{"compound": "bare, unpassivated (0001) surface of the α polymorph of Al2O3", "system": "F atom (bonded to Ti) of intact adsorbed TiF4, at a coverage of 0.73/nm²", "method": "HSE06 ΔSCF on r²SCAN+rVV10 geometries", "remark": "its lab check passed, but had no case like this; partly dissociated, with a bond stretched by over 18%; less sure, as electrons probably drifted into a level that the hole pulls down", "F 1s BE (vs. E_vac of the adsorbate-free surface, one-point calibration to experiment) [eV]": 689.50}
{"compound": "interstitial O near the interface of orthorhombic HfO2(100) on amorphous SiO2", "system": "0.1 Å into the orthorhombic HfO2 from interface 1, bonded to 4 Hf at charge +1, bonded to 3 Hf at charge -2", "method": "hybrid DFT (HSE06)", "remark": "one site in one model; the defect moves or rebonds away from this site; this method missed its lab check", "trap level Et(+1/0) referenced to EV of orthorhombic HfO2 [eV]": 1.65, "E_CBM(orthorhombic HfO2) − ε(+1/0) [eV]": 4.38, "+1/0 trap level above the valence band edge of amorphous SiO2 [eV]": 2.22, "thermodynamic transition level (+1/0), energy below the conduction band minimum of amorphous SiO2 [eV]": 5.25}